InSbS$_3$ (C2/m) | LDA | average electron effective mass: 0.32 m_0
ZnCl$_2$ (zinc chloride) (R$\bar{3}$m), constrained to the MnCl$_2$ lattice | rev-vdW-DF2 | average electron effective mass: 0.37 m_0
BaSnTi$_2$O$_6$ (barium tin titanium oxide) (Amm2) | PBE | average electron effective mass: 1.07 m_0
VCoSi (F-43m), -2% biaxial strain in the (001) plane | WC | average electron effective mass: 0.25 m_0
MgSnO$_3$ (magnesium tin oxide) (C2/m), constrained to the CdSnO$_3$ lattice | PBE | average electron effective mass: 0.24 m_0
anatase-type ZrO2 (I41/amd) | PBE | average electron effective mass: 0.62 m_0
Ba3Ti2SnO9 (Cmmm), -3% biaxial strain in the (001) plane | PBE (remark: doubtful) | average electron effective mass: 1.56 m_0
BeY$_2$As$_2$Te (P$\bar{6}$m2), constrained to the BeLa$_2$As$_2$Te lattice | r2SCAN | average electron effective mass: 0.69 m_0
ZrGeO4 (Pmmn) | r2SCAN | average electron effective mass: 0.32 m_0
CsLiMoS$_4$ (cesium lithium molybdenum sulfide) (F$\bar{4}$3m) | SCAN | average electron effective mass: 2.98 m_0
Zr3SiO8 (Amm2), on the lattice of Zr3TiO8 | SCAN (remark: doubtful) | average electron effective mass: 1.29 m_0
Ga2PAs (P-4m2), on the lattice of Al2PAs | revTPSS | average electron effective mass: 0.07 m_0
K4HgP2 (R-3m) | rev-vdW-DF2 | average electron effective mass: 0.28 m_0
KYZr$_2$O$_6$ (potassium yttrium zirconium oxide) (P4/mmm) | PBE (remark: doubtful) | average electron effective mass: 0.53 m_0
chalcopyrite ZnGeP$_2$ | r2SCAN | average electron effective mass: 0.36 m_0
Ba$_3$SrNb$_2$O$_9$ (barium strontium niobium oxide) (P6$_3$/mmc) | LAK (remark: doubtful) | average electron effective mass: 1.17 m_0